DFT results

With PBEsol, we obtain for trigonal Li<sub>2</sub>MgNi<sub>3</sub>H<sub>9</sub> (space group P-3m1, #164) (under biaxial strain of +1.5% in the (0001) plane) a calculated E<sub>g</sub> of 0.00 eV. Calculations on rhombohedral Y<sub>3</sub>Hg<sub>2</sub>Al<sub>7</sub> (space group R-3m, #166) with vdW-DF2 yield an average DOS within approximately ±0.4 eV of the Fermi level of 0.403 states/eV per atom.